| Compound | System | Theory | Remark | Result |
|---|---|---|---|---|
| TS1 (Si(OSiH3)(OH)2-OSiH3 + H3PO4, Si–O cleavage, SiO2 cluster model, aq.) | 3 further explicit waters, etchant at 1 mol/L, associative path; at this point: Si-O forms and H transfer | B3LYP-D4/C-PCM | - | Si-O distance (bond to the leaving group) 1.631 Å; magnitude of the imaginary frequency 109 cm-1; Si-O distance (forming bond) 2.264 Å; angle between the forming bond and the bond to the leaving group 80 degrees |
| the aqueous cleavage of the Al-O bond of Al(OH)F(H2O)-OAl(OH)2(H2O) (a cluster model of Al2O3) by F⁻ | 3 further explicit waters, etchant at 1 mol/L, a path on which the metal first binds the new group | ωB97M-V/C-PCM//B3LYP-D4 | this method missed its lab check; includes the metal's uptake of water; the metal may hold too few waters; forms with a further bridge, which can be much lower, were left out | Gibbs energy of the reactant complex relative to the separated reactants (25 °C) -28.1 kJ/mol; Gibbs energy of the first transition state relative to the separated reactants (Al-F forms and H transfer, 25 °C) -16.6 kJ/mol; Gibbs energy of the intermediate relative to the separated reactants (with the bond whole and a new group other than water on the metal, 25 °C) -66.0 kJ/mol; Gibbs energy of the second transition state relative to the separated reactants (Al-O breaks, 25 °C) -43.1 kJ/mol; Gibbs energy of the product complex relative to the separated reactants (25 °C) -45.4 kJ/mol |
| atomic Cl adsorbed on fluorinated monoclinic HfO2(001), with 7.6 bridging F per nm² | coverage 0.95 per nm² | ωB97M-V//r2SCAN+rVV10 | not checked against measurements; one of several forms of this termination; the surface is metastable, as it has a lower form | adsorption energy (negative if bound) -0.82 eV; adsorption energy (against half a free Cl2 molecule) 0.43 eV |
| rutile GeO2 | vacant Ge site neighboring an interstitial H atom, charge -2, spin 1/2, about Cs symmetry | PBEsol on HSE06 geometries | - | net spin on all the Ge atoms -0.02 electrons; net spin on all the H atoms 0.00 electrons; net spin on all the O atoms 1.02 electrons |
| gas-phase ion-pair formation e⁻ + As(tBu)Cl2 → As(tBu)Cl⁺ + Cl⁻ + e⁻ | - | B2GP-PLYP-D3(BJ)//ωB97X-D3(BJ) | not checked against measurements | thermochemical threshold energy at 0 K 7.64 eV |
| P_Al substitutional defect at the NiAl(110)/Ru(0001) coincidence-lattice interface | one solute atom per 0.93 nm², matched at 8:15 surface cells, rotated by 30°, Ru strained by -0.2% and -2.2% | PBEsol | the same calculation in r2SCAN missed its lab check; an idealized interface, with no sites tried inside the Ru; the conductor would break within itself first | Rice-Wang change in the work of separation per solute atom (negative if embrittling) (solute on the NiAl fracture surface) -0.36 eV |
| amorphous SiO2 with 4.1×10¹⁴ OH/cm² | HfCl4 adsorbed on a full inhibitor layer of CF3COOH (bound by CF3COOH + OH* → C2O2F3* + H2O; 3.4 per nm²), less one molecule per cell,, 1.45 nm² cell, gas at 10 Pa | transition-state theory on ωB97M-V//r2SCAN+rVV10 | not checked against measurements; one patch of a glass that a learned potential made; the slab has a lower form; with estimated vibrations | log10 of the equilibrium fractional coverage by the intact molecule, ignoring reactions (250 °C) -3.5 |
| TiN(100) (clean surface) | Cl atom (bonded to Ti of the surface) of the adsorbed product of the step SiMe3Cl → SiMe3* + Cl*, coverage 0.86 per nm² | r2SCAN+rVV10 | the product may have lower forms | bond length Cl-Ti (to the surface) 2.39 Å; height above the adsorbate-free surface's top heavy atom 2.4 Å |